DFT results

r²SCAN predicts that ScCrRh2 in #123 has an interband ε2 (0.5 eV) of 102, an interband ε2 (0.75 eV) of 62, an interband ε2 (1 eV) of 48, an interband ε2 (1.25 eV) of 26, an interband ε2 (1.5 eV) of 20 and an interband ε2 (2 eV) of 22. r2SCAN+rVV10 predicts that BaPdBiSb in Cmcm has an interband ε2 (0.5 eV) of 62, an interband ε2 (0.75 eV) of 34, an interband ε2 (1 eV) of 22, an interband ε2 (1.25 eV) of 16, an interband ε2 (1.5 eV) of 14 and an interband ε2 (2 eV) of 11. r²SCAN gives NiPt in Pmmn an interband ε2 (3 eV) of 12 and an interband ε2 (5 eV) of 5.2. r²SCAN predicts that Ag6In in #148 has an interband ε2 (0.5 eV) of 71, an interband ε2 (0.75 eV) of 42, an interband ε2 (1 eV) of 23, an interband ε2 (1.25 eV) of 14, an interband ε2 (1.5 eV) of 7.2 and an interband ε2 (2 eV) of 3.8. r²SCAN gives Y5SbS4 in #71 an interband ε2 (3 eV) of 3.6 and an interband ε2 (5 eV) of 5.1. r²SCAN gives La2Mg4RuCu in Amm2 an interband ε2 (3 eV) of 9.8 and an interband ε2 (5 eV) of 4.6. r²SCAN gives La3Ni2Ga7 in #166 an interband ε2 (3 eV) of 15 and an interband ε2 (5 eV) of 8.0. r²SCAN gives Zr3Nb2Ga3 in #193 an interband ε2 (3 eV) of 14 and an interband ε2 (5 eV) of 9.5.